Computed values

According to r2SCAN+rVV10, the reaction APTES → C9H22NO3Si* + H* (by N-H scission, opening one of the surface's Si-N bonds; APTES = (3-aminopropyl)triethoxysilane) on amorphous Si3N4 with 4.3 NH2 and 4.3 NH per nm² (1.16 nm² cell) (remark: this method missed its lab check on barriers; crowded by its periodic images; its edge-sharing tetrahedra may be unusually reactive; one patch of a glass that a learned potential made; the slab has a lower form) has a transition-state energy relative to the adsorbed state of 1.42 eV and a ΔE‡ relative to the separated reactants of 0.05 eV.
At the PBEsol on r2SCAN+rVV10 geometries level, Zr-substituted perovskite SrTiO3 (1 Zr on Ti sites per 4 formula units) ((110)-oriented film fully strained on SrRuO3, P1 symmetry, pseudocubic axes a ≤ b) (remark: this method missed its lab check; for one orientation of the dopants) shows an optical relative permittivity parallel to a of 5.65, an optical dielectric constant along the b axis of 5.65 and an ε_∞ along c of 5.68.